DFT results

We ran r²SCAN on a neutral Mg antisite on the Si site (Mg_Si) in magnesium lanthanum copper silicide (MgLaCu2Si2) (C2/m) (24-atom simulation cell) and found that its average outward displacement of the defect's nearest neighbors is 0.145 angstrom and its maximum displacement of a host atom from its unrelaxed position is 0.174 angstrom. When scandium hafnium silicide (ScHf2Si2) (P4/mbm) is calculated with N12-SX, the density of electronic states g(E) within roughly 0.4 eV on either side of the Fermi level is 0.572 states/eV per atom.